HSEsol run on ordered Cs₀.₅Rb₀.₅LaO₂ in P6̄m2, No. 187, (112̄0) facet, 5.6 Å thick film finished: calculated band gap = 2.34 eV
TPSSh run on Cd2SnO4 in Pbam finished: calculated largest energy gap near the Fermi level = 1.466 eV, calculated occupied-unoccupied gap = 1.466 eV
HSE06 run on TaPd in P4/mmm, No. 123, (110) facet, 9.8 Å thick film finished: density of electronic states g(E) within roughly 0.2 eV on either side of the Fermi level = 0.733 states/eV per atom
r2SCAN run on TaW₆, (101̄0)-oriented film, t_film ≈ 10 Å, surface ∥ parent {541}_cubic, outermost W → Mo finished: workfunction = 4.44 eV